Computed values

HSEsol gives the (11-20) surface of Hf2CSe in P63/mmc (6.8 Å film) a density of states within about 0.2 eV of the Fermi level of 0.441 states/eV per atom.